Computed values

Formula & Space group & Method & Change of the gap with temperature near 300 K at a fixed lattice, with r2SCAN's phonons [meV/K] \\
\hline
ordered Sn0.5Ge0.25Si0.25 & I-42d & DFT (r2SCAN) & -0.178 \\
strontium lead zirconium oxide Sr2PbZrO6 & P21/c & DFT (r2SCAN) & -0.627 \\